Simulation summary

YbHgF4 (ytterbium mercury fluoride) (P4/mmm) / r²SCAN / plasma frequency: 1.88 eV / vF,rms: 1.22 ×10⁵ m/s / ρ0 × λ: 31.2 ×10⁻¹⁶ Ω m² / smallest intraband plasma frequency: 1.17 eV / plasma frequency along the direction where it is highest: 2.15 eV / ρλ product along the best axis: 24.2 ×10⁻¹⁶ Ω m²
La2Cu3AgSn4 (P-4m2) / r²SCAN / plasma frequency: 4.10 eV / vF,rms: 6.23 ×10⁵ m/s / ρ0 × λ: 19.3 ×10⁻¹⁶ Ω m² / smallest intraband plasma frequency: 3.69 eV / plasma frequency along the direction where it is highest: 4.30 eV / ρλ product along the best axis: 17.4 ×10⁻¹⁶ Ω m²
Re7B3 (P63mc) / r²SCAN / plasma frequency: 3.08 eV / vF,rms: 3.07 ×10⁵ m/s / ρ0 × λ: 16.3 ×10⁻¹⁶ Ω m² / smallest intraband plasma frequency: 3.06 eV / plasma frequency along the direction where it is highest: 3.13 eV / ρλ product along the best axis: 15.6 ×10⁻¹⁶ Ω m²
Y2IrSi3 (yttrium iridium silicide) (Fmmm) / r²SCAN / plasma frequency: 2.47 eV / vF,rms: 3.99 ×10⁵ m/s / ρ0 × λ: 34.6 ×10⁻¹⁶ Ω m² / smallest intraband plasma frequency: 2.23 eV / plasma frequency along the direction where it is highest: 2.60 eV / ρλ product along the best axis: 30.4 ×10⁻¹⁶ Ω m²
Sc3Ag8 intermetallic (C2/m) / r²SCAN / plasma frequency: 3.67 eV / vF,rms: 4.48 ×10⁵ m/s / ρ0 × λ: 18.3 ×10⁻¹⁶ Ω m² / smallest intraband plasma frequency: 2.55 eV / plasma frequency along the direction where it is highest: 4.34 eV / ρλ product along the best axis: 13.1 ×10⁻¹⁶ Ω m²
ScZr2Ni3Al3 intermetallic (Amm2) / r²SCAN / plasma frequency: 3.46 eV / vF,rms: 3.91 ×10⁵ m/s / ρ0 × λ: 16.9 ×10⁻¹⁶ Ω m² / smallest intraband plasma frequency: 2.17 eV / plasma frequency along the direction where it is highest: 5.13 eV / ρλ product along the best axis: 8.38 ×10⁻¹⁶ Ω m²
NbRuTe (niobium ruthenium telluride) (R-3m) / r²SCAN+rVV10 / plasma frequency: 2.58 eV / vF,rms: 3.07 ×10⁵ m/s / ρ0 × λ: 23.8 ×10⁻¹⁶ Ω m² / smallest intraband plasma frequency: 0.89 eV / plasma frequency along the direction where it is highest: 3.09 eV / ρλ product along the best axis: 16.8 ×10⁻¹⁶ Ω m²
Sr8PtAg2 intermetallic (C2/m) / r²SCAN / plasma frequency: 2.17 eV / vF,rms: 3.20 ×10⁵ m/s / ρ0 × λ: 36.4 ×10⁻¹⁶ Ω m² / smallest intraband plasma frequency: 1.86 eV / plasma frequency along the direction where it is highest: 2.48 eV / ρλ product along the best axis: 29.3 ×10⁻¹⁶ Ω m²
La4IrS3 (lanthanum iridium sulfide) (Cmmm) / r²SCAN+rVV10 / plasma frequency: 2.63 eV / vF,rms: 3.31 ×10⁵ m/s / ρ0 × λ: 25.3 ×10⁻¹⁶ Ω m² / smallest intraband plasma frequency: 2.18 eV / plasma frequency along the direction where it is highest: 3.17 eV / ρλ product along the best axis: 18.0 ×10⁻¹⁶ Ω m²
HoCu2In intermetallic (Fm-3m) / r²SCAN / plasma frequency: 5.16 eV / vF,rms: 7.38 ×10⁵ m/s / ρ0 × λ: 14.3 ×10⁻¹⁶ Ω m²
tetragonal titanium beryllide / r²SCAN / plasma frequency: 5.19 eV / vF,rms: 6.33 ×10⁵ m/s / ρ0 × λ: 12.3 ×10⁻¹⁶ Ω m² / smallest intraband plasma frequency: 4.37 eV / plasma frequency along the direction where it is highest: 6.51 eV / ρλ product along the best axis: 8.03 ×10⁻¹⁶ Ω m²
CaLaIn2 intermetallic (Fm-3m) / r²SCAN / plasma frequency: 4.67 eV / vF,rms: 6.42 ×10⁵ m/s / ρ0 × λ: 15.1 ×10⁻¹⁶ Ω m²